Computed values

Q: What does PBEsol (partly with r²SCAN force constants) + T-matrix and Boltzmann transport give for F at an interstitial site in 4H-silicon carbide (polytype 4H, defect charge +1, excl. free-carrier scattering, directional avg.) (remark: the same calculation in r2SCAN missed its lab check on dopants that give free carriers; the defect's scattering is probably a little low; rough, as an atom is too loosely held to be harmonic)?
A: The defect concentration giving Δκ$_L$/κ$_L$,0 = −10% at 300 K is 5.6e+18 per cm³ and the defect concentration giving Δκ$_L$/κ$_L$,0 = −50% at 300 K is 1.3e+20 per cm³.